{"formula": "(112) MoZrN2 surface", "sg": "#62", "xc": "r2SCAN meta-GGA", "surface formation energy [J m-2]": 2.01}
{"formula": "CuZn2Au3Si2Te8", "sg": "P2", "case": "(11-1) surface", "xc": "r2SCAN meta-GGA", "surface formation energy [J m-2]": 0.18}
{"formula": "(103) Cu4SrAs3 surface", "sg": "#123", "xc": "r2SCAN meta-GGA", "surface formation energy [J m-2]": 0.62}
{"formula": "(101) perovskite RhSrO3 surface", "sg": "#62", "xc": "r2SCAN meta-GGA", "surface formation energy [J m-2]": 1.25}
{"formula": "(100) Tc2NbGe surface", "sg": "#225", "xc": "r2SCAN meta-GGA", "surface formation energy [J m-2]": 2.55}
{"formula": "Cs2SnO3", "sg": "Cmcm", "case": "(110) surface", "xc": "r2SCAN meta-GGA", "surface formation energy [J m-2]": 0.33}
{"formula": "(12-32) TcTi3Zr5 surface", "sg": "#146", "xc": "r2SCAN meta-GGA", "surface formation energy [J m-2]": 1.79}
{"formula": "(001) BiSr5S2F9 surface", "sg": "#99", "xc": "r2SCAN+rVV10", "surface formation energy [J m-2]": 0.43}